Calculated properties

When an In atom (bonded to 6 O; to 5 O without the defect; 2.59 Å from the defect) at an O vacancy (charge +2; the missing O was bonded to 2 In and 2 Zn; nearest metals Zn at 2.3 Å, In at 2.4 Å, Zn at 2.5 Å, In at 2.6 Å and Zn at 3.0 Å) in amorphous In-Ga-Zn oxide (In:Ga:Zn = 5:1:6) is calculated with LAK on r2SCAN geometries (remark: such values missed their lab check, which had only other elements; a learned potential made the glass; the sign means little, as η is near 1), the ¹¹⁵In nuclear quadrupole coupling constant (C_Q) is 247 MHz.
When an In atom (bonded to 6 O; 2.51 Å from the defect) at interstitial H (charge -1; as a hydroxyl; nearest metals Zn at 2.4 Å, Zn at 2.5 Å, In at 2.5 Å, In at 2.6 Å and In at 2.7 Å) in amorphous In-Zn oxide (In:Zn = 1:1) is calculated with r2SCAN meta-GGA (remark: such values missed their lab check, which had only other elements; a learned potential made the glass; it may ionize in a larger cell; metals trap two of the electrons, and in HSE06 such forms are almost never as stable as charge +1; includes a lasting rearrangement of the glass), the ¹¹⁵In nuclear quadrupole coupling constant (C_Q) is 203 MHz and the η (EFG) is 0.19.
When an In atom (bonded to 5 O; 2.85 Å from the defect) at interstitial H (charge +1; as a hydroxyl; nearest metals Zn at 2.3 Å, Zn at 2.4 Å, In at 2.6 Å, In at 2.6 Å and In at 2.8 Å) in a-In–Ga–Zn–O with cation ratio In:Ga:Zn = 3:1:2 is calculated with LAK on r2SCAN geometries (remark: such values missed their lab check, which had only other elements; a learned potential made the glass), the ¹¹⁵In nuclear quadrupole coupling constant (C_Q) is 205 MHz.
We ran HSE06 on r2SCAN geometries on an In atom (bonded to 6 O at 2.17 to 2.30 Å) in amorphous In-Ga oxide (In:Ga = 1:1) (defect-free, quenched sample 2) (remark: such values missed their lab check, which had only other elements; a learned potential made the glass) and found that its ¹¹⁵In nuclear quadrupole coupling constant (C_Q) is 201 MHz.
We ran HSE06 on r2SCAN geometries on an In atom (bonded to 5 O; 2.98 Å from the defect) at an O vacancy holding one H (charge +1; as H on metal; the missing O was bonded to 1 Ga and 2 Zn; nearest metals Ga at 1.9 Å, Zn at 2.0 Å, Zn at 2.3 Å, In at 3.0 Å and Ga at 3.4 Å) in a-In–Ga–Zn–O with cation ratio In:Ga:Zn = 5:1:3 (remark: such values missed their lab check, which had only other elements; a learned potential made the glass) and found that its ¹¹⁵In nuclear quadrupole coupling constant (C_Q) is 287 MHz.
When an In atom (bonded to 5 O and 1 H; to 6 O without the defect; 2.19 Å from the defect) at interstitial H (charge -1; as H on metal; nearest metals In at 1.9 Å, In at 2.2 Å, In at 2.6 Å, In at 3.2 Å and In at 3.3 Å) in a-In–Ga–Zn–O with cation ratio In:Ga:Zn = 10:1:1 is calculated with HSE06 on r2SCAN geometries (remark: such values missed their lab check, which had only other elements; a learned potential made the glass; usually not the lowest form at this charge), the ¹¹⁵In nuclear quadrupole coupling constant (C_Q) is -269 MHz.
When an In atom (bonded to 6 O; 3.35 Å from the defect) at interstitial H (charge -1; as a hydroxyl; nearest metals Ga at 2.3 Å, Ga at 2.8 Å, In at 3.3 Å, In at 3.3 Å and In at 3.6 Å) in amorphous InGaZnO4 (cooled at 270 K/ps) is calculated with LAK on r2SCAN geometries (remark: such values missed their lab check, which had only other elements; a learned potential made the glass; metals trap two of the electrons, and in HSE06 such forms are almost never as stable as charge +1), the ¹¹⁵In nuclear quadrupole coupling constant (C_Q) is -181 MHz.
When an In atom (bonded to 5 O; 3.97 Å from the defect) at interstitial H (charge -1; as H on metal; nearest metals In at 1.9 Å, In at 2.0 Å, In at 2.8 Å, In at 2.8 Å and In at 3.3 Å) in In2O3 (amorphous) is calculated with HSE06 on r2SCAN geometries (remark: such values missed their lab check, which had only other elements; a learned potential made the glass; usually not the lowest form at this charge), the ¹¹⁵In nuclear quadrupole coupling constant (C_Q) is 189 MHz.